Simulation summary

Task: estimate the DFT (r2SCAN) result for In3 N2 Sc1 Zn2 (Amm2, orthorhombic) (remark: doubtful: the cell and its end members may not have kept one structure).
Answer: mixing energy relative to Sc₂ZnN and In₂ZnN in the Cmcm structure -69.18 meV atom⁻¹